Calculations on an N atom (bonded to 3 C, and to Co of the surface) of intact adsorbed NMe3 on clean Co(0001) (adsorbed at an areal density of 1.19/nm²) with r2SCAN ΔSCF on r2SCAN+rVV10 geometries (remark: its lab check passed, but had no case like this) yield a N 1s BE (vs. E_F, one-point calibration to experiment) of 399.93 eV. With PBEsol ΔSCF on r2SCAN+rVV10 geometries, we obtain for an N atom (in a molecule with no bond to the surface; bonded to 3 Si) of intact adsorbed trisilylamine on amorphous Al2O3 surface at a coverage of 7.2 OH per nm² (adsorbed at an areal density of 0.90/nm²) (remark: its lab check passed, but had no case like this; one small patch, and a learned potential made the glass; the surface is metastable, as it has a lower form) a BE(N 1s) relative to E_vac of the surface prior to adsorption (single-line experimental calibration) of 402.68 eV. Calculations on an N atom (in C4H12N2Sb; bonded to 2 C and Sb; one of 2 alike) of the adsorbed product of the step O-H* + Sb(NMe2)3 → O-Sb(NMe2)2* + HNMe2 on (101) surface of α-cristobalite SiO2 with a single-silanol density of 4.9 nm⁻² (adsorbed at an areal density of 0.61/nm²) with r2SCAN ΔSCF on r2SCAN+rVV10 geometries (remark: its lab check passed, but had no case like this; the product may have lower forms; less sure, as electrons probably drifted into a level that the hole pulls down) yield a BE(N 1s) relative to E_vac of the surface prior to adsorption (single-line experimental calibration) of 403.89 eV. Calculations on an N atom (bonded to 2 C and Ta; N-C 1.43 to 1.45 Å, N-Ta 2.04 Å; one of 4 alike) of intact adsorbed Ta(NMe2)5 on clean C54-TiSi2(001) (adsorbed at an areal density of 0.64/nm²) with r2SCAN ΔSCF on r2SCAN+rVV10 geometries (remark: its lab check passed, but had no case like this; the thin slab distorts; the surface is metastable, as it has a lower form; at best metastable, as a reacted form is lower; the hole is probably overscreened in this small cell) yield a N 1s BE (vs. E_F, one-point calibration to experiment) of 398.54 eV. With PBEsol ΔSCF on r2SCAN+rVV10 geometries, we obtain for an N atom (in H3N2; bonded to 2 H and N, and to In of the surface) of the adsorbed product of the step N2H4 → NHNH2* + H* (N2H4 dissociates at a bond to H) on bare InAs(110) (coverage 0.64 per nm²) (remark: its lab check passed, but had no case like this; the product may have lower forms) a BE(N 1s) relative to E_vac of the surface prior to adsorption (single-line experimental calibration) of 404.79 eV. With RPBE ΔSCF on r2SCAN+rVV10 geometries, we obtain for an N atom (bonded to 2 C and W, and to Mo of the surface) of intact adsorbed W(NtBu)2(NMe2)2 on clean Mo(110) (adsorbed at an areal density of 0.65/nm²) (remark: its lab check passed, but had no case like this; partly dissociated, with a bond stretched by over 18%; at best metastable, as a reacted form is lower) a N 1s BE (vs. E_F, one-point calibration to experiment) of 398.19 eV. With r2SCAN ΔSCF on r2SCAN+rVV10 geometries, we obtain for an N atom (in a molecule with no bond to the surface; bonded to 2 C and Mo; accepting an H bond from N; one of 2 alike) of intact adsorbed Mo(NtBu)2(NMe2)2 on NH2- and NH-covered beta-phase Si3N4(0001) (6.0 and 6.0 per nm², respectively) (adsorbed at an areal density of 0.67/nm²) (remark: its lab check passed, but had no case like this) a BE(N 1s) relative to E_vac of the surface prior to adsorption (single-line experimental calibration) of 402.51 eV, a N 1s BE shift from the substrate signal of 2.09 eV, a N 1s XPS shift due to initial-state effects, measured from the substrate's own peak of 2.08 eV and a N 1s core-level shift from the substrate line (final-state part only) of 0.01 eV. With PBEsol ΔSCF on HSE06 geometries, we obtain for an added N atom (bonded to 1 N at 1.56 Å, 2 Al at 1.90 to 2.02 Å and 1 Zn at 2.15 Å; 1.1 Å into the amorphous Al2O3 from the interface) at an O vacancy with 2 N in place of 2 O beside it (charge +2; 0.6 Å into the amorphous Al2O3 from the interface) in a stack of amorphous Al2O3 film on amorphous InGaZnO4 (remark: atoms' shifts narrowly missed their lab check; one small model of the interface; includes a wider rearrangement of the stack; an unsure alignment; atoms move off their sites) a core-level N 1s binding energy (on a scale that puts the mean O 1s line of the amorphous Al2O3 at 531 eV, calibrated to one measured line of each element) of 398.02 eV.